r2SCAN with HSE06 band edges gives an As-on-Mg substitution (AsMg) in cubic MgO (Fm-3m) (remark: an unsure finite-size correction) a no-phonon line energy for electron trapping by the defect in charge state +3 of 3.75 eV, a Franck–Condon shift for electron capture at charge +3 of 2.05 eV, an average vibrational quantum for electron capture by a centre of charge +3 of 73 meV, a S (Huang–Rhys, lower bound) for e⁻ capture at q = +3 of 28.2, a classical barrier for electron capture by multiphonon emission at a center of charge +3 of 0.35 eV and an emission linewidth at 300 K for electron capture by the +3 charge state of 0.97 eV.

RPBE//rev-vdW-DF2 predicts that the elementary step PH2* → PH* + H* at the Al/Co-terminated (110) surface of CoAl has an activation energy from the adsorbed reactant of 0.31 eV.